At the r2SCAN+rVV10 level, a free-standing (111) film of 5 cation layers cut from monoclinic (P21/c) HfO2 (with 1 HF taken up on each face per 49 Å² cell) (remark: not checked against measurements) shows a mean interplanar spacing of cation planes 1 and 2 over both film surfaces, indexed from each surface inwards of 2.816 Å and a mean interplanar spacing of cation planes 2 and 3 over both film surfaces, indexed from each surface inwards of 2.819 Å.
According to r2SCAN+rVV10, a free-standing (111) film of 2 cation layers cut from polar orthorhombic (Pca21) Hf0.5Zr0.5O2 (polar axis c, Hf and Zr in alternate planes, in-plane lattice relaxed, with areas as cut, bare, faces named by its polarization as cut) (remark: not checked against measurements; the film left that phase as it relaxed, and what it became depends on the search) has a cation interlayer distance d_1,2, counted from the positive polar face of 3.189 Å.
According to r2SCAN+rVV10, an isolated slab with 6 metal-atom layers built from bulk antipolar Pbca ZrO2 in the (100) orientation (top and bottom surfaces each with 1 O swapped for as many NH per 27 Å², Miller indices of the 10.1 × 5.3 × 5.1 Å cell) (remark: not checked against measurements) has a mean interplanar spacing of cation planes 1 and 2 over both film surfaces, indexed from each surface inwards of 2.534 Å, a mean interplanar spacing of cation planes 2 and 3 over both film surfaces, indexed from each surface inwards of 2.705 Å and a mean interplanar spacing of cation planes 3 and 4 over both film surfaces, indexed from each surface inwards of 2.334 Å.